Calculated properties

Calculations on a neutral missing hafnium atom in a sheet of Hf2ZrS4Te2 (periodic cell with 36 atoms) with HSE06@PBE yield an IP of 6.18 eV.
With DFT (PBEsol), we obtain for Ni6CuIn5 in #25 a ΔH_f of -0.14 eV atom⁻¹.
With DFT (PBE), we obtain for Tl2CdSnTe4 in #121 a ΔH_f of -0.31 eV atom⁻¹.
With PET-OMat-S (machine-learned potential), we obtain for Pt2Al9 in #14 a V/N of 16.7 Å^3/atom.
With PET-MAD-S 1.6 (machine-learned potential), we obtain for ordered Ge0.1Si0.9 in #8 a G_H of 54.52 GPa, an isotropic Young's modulus in the Voigt–Reuss–Hill (VRH) scheme of 134.9 GPa, a ν_VRH of 0.237 and an empirical Vickers hardness estimate of 8.232 GPa.
With r2SCAN meta-GGA, we obtain for ordered Hf2.5Ti0.5MoN2 in #5 a ΔH_f of -1.14 eV atom⁻¹.
Calculations on YVO4 in #141 with DFT (PBEsol) yield a maximum phonon frequency at Γ (simulation cell) of 899.7 1/cm.
Calculations on the (111) surface of awaruite (Ni3Fe) (4.1 Å thick film) with DFT (PBEsol) (remark: doubtful: it includes the strain energy of another functional's geometry) yield a surface energy γ of 2.37 J/m2.
Calculations on ordered Hf0.2Ti0.8N in #87 with PET-OMat-S (machine-learned potential) yield a ΔH_f of -1.78 eV atom⁻¹.
With rigid-ion Morse (force field), we obtain for TiGe2O6 in C2 a polycrystalline shear wave velocity of 2.525 km/s and a Debye temperature derived from elastic moduli of 307.6 K.
Calculations on the (010) surface of TiO2 in Pnma (5.7 Å film) with PBE+U yield an IP of 7.65 eV. In experiments on TiO2 (anatase, I41/amd), the ionisation energy is 7.3 eV (valence band maximum relative to vacuum).
Calculations on ordered In0.5Ga0.5As0.875P0.125 in #6 with DFT-LDA (remark: doubtful: it includes the strain energy of another functional's geometry) yield a ΔH_f of -0.27 eV atom⁻¹.
With DFT (PBE), we obtain for the (110) surface of CoPtAl2 in P4/mmm (8.5 Å film) a surface energy γ of 1.40 J/m2.
Calculations on VWCN in #160 with PET-MAD-S 1.6 (machine-learned potential) yield a V/N of 9.7 Å^3/atom.
Calculations on LaBC in #107 with optB86b-vdW yield an electronic density of states near the Fermi level (within about 0.4 eV) of 0.445 states/eV per atom.
Calculations on a (10-10) film of ZnTe (about 11 Å thick, with S for the outermost Te) with PBE+D3 yield an E_vac − E_CBM of 3.72 eV.